KTaSBr4 in C2 / r²SCAN+rVV10 / volume 29.7 Å³ per atom
Fe2Cr3O12 in P-1 / r²SCAN+U / electron density of states mass 13 m_e / effective density of conduction states at 300 K 1.2e+21 per cm³ / distance to the next conduction band of its spin 0.01 eV / hole mass 14 m_e / hole density of states mass 10 m_e / effective density of valence states at 300 K 8.3e+20 per cm³
La2IrSn in Cmcm / r²SCAN / field gradient Vzz (La) -7.41 ×10²¹ V/m² / field gradient's asymmetry (La) 0.59 / quadrupole coupling size (La) 36.9 MHz / highest NQR line (La) 7.62 MHz / field gradient Vzz (Sn) -15.8 ×10²¹ V/m² / field gradient's asymmetry (Sn) 0.84
Nb5VRu4 in C2/m / r²SCAN (remark: metallic, and in good metals electrons carry most of the heat) / bulk over shear modulus 2.50 / longitudinal sound speed 5.99 km/s / transverse sound speed 3.06 km/s / mean sound speed 3.43 km/s / Debye temperature 407 K / minimum lattice thermal conductivity 1.1 W/(m K)
Cr2CoPt9 in P4/mmm / r²SCAN / net moment 0.00 μB per atom
Ag3RuBr7 in Cm / r²SCAN+rVV10 / magnetisation 0.081 T / spin polarisation at Fermi level -82 %
Ca2Pt4AgGe3 in P-4m2 / r²SCAN / interband ε2 (0.5 eV) 68 / interband ε2 (0.75 eV) 44 / interband ε2 (1 eV) 24 / interband ε2 (1.25 eV) 23 / interband ε2 (1.5 eV) 22 / interband ε2 (2 eV) 13
YZn2Si2 in I4/mmm / r²SCAN / permittivity at 633 nm (ε1) -6.3 / permittivity at 633 nm (ε2) 23
TiAu2Zn3 in C2/m / r²SCAN / resistivity times mean free path along worst axis 57.8 ×10⁻¹⁶ Ω m²
Sc2Ni3Si in R-3m / r²SCAN / field gradient Vzz (Sc) -0.21 ×10²¹ V/m² / field gradient's asymmetry (Sc) 0.00 / quadrupole coupling size (Sc) 1.14 MHz / highest NQR line (Sc) 0.245 MHz / field gradient Vzz (Ni) -1.26 ×10²¹ V/m² / field gradient's asymmetry (Ni) 0.69
LaNiP in P63/mmc / r²SCAN / resistivity times mean free path along worst axis 41.8 ×10⁻¹⁶ Ω m²
Fr3WF7 in P4/mbm / r²SCAN+U / volume 22.3 Å³ per atom
CaLaZnGe in F-43m / r²SCAN / bulk modulus 52 GPa
SbAsTe3 in Pnma / r²SCAN+rVV10 / mean Bader basin volume (Sb) 26.8 Å³ / mean Bader basin volume (As) 21.9 Å³ / mean Bader basin volume (Te) 37.4 Å³
Ta3Fe8In in P3m1 / r²SCAN / field gradient Vzz (In) 1.17 ×10²¹ V/m² / field gradient's asymmetry (In) 0.00 / quadrupole coupling size (In) 21.8 MHz / highest NQR line (In) 3.64 MHz
BiTe2 in C2/m / r²SCAN+rVV10 / bulk over shear modulus 2.29 / longitudinal sound speed 2.30 km/s / transverse sound speed 1.21 km/s / mean sound speed 1.35 km/s / Debye temperature 123 K / minimum lattice thermal conductivity 0.24 W/(m K)
Sc7C2Bi3 in Cmmm / r²SCAN / plasma frequency 2.41 eV / rms Fermi velocity 3.19 ×10⁵ m/s / resistivity times mean free path 27.9 ×10⁻¹⁶ Ω m² / lowest plasma frequency 0.99 eV / highest plasma frequency 2.98 eV / resistivity times mean free path along best axis 17.9 ×10⁻¹⁶ Ω m²
YCo4Al in P-6m2 / r²SCAN / bulk modulus 135 GPa
Ga2Sn in Fd-3m / r²SCAN / electrons per atom (filled shells, Sn 5p) 2.0 / band centre from the Fermi level (filled shells, Sn 5p) -3.35 eV
MgTiAuIn in P4mm / r²SCAN / states at Fermi level with spin-orbit coupling 0.37 per eV per atom
Nb6NiSn2 in P-62m / r²SCAN / nearest neighbours (Nb–Ni) 2.49 Å / nearest neighbours (Nb–Sn) 2.87 Å
CeAmS3 in Pnma / r²SCAN / volume 23.3 Å³ per atom
U3Au3Sn4 in I-43d / r²SCAN / energy of formation -0.41 eV per atom
CsMnHP3O10 in C2 / r²SCAN+U / electron mass (along a) 0.58 m_e / electron mass (along b) 0.59 m_e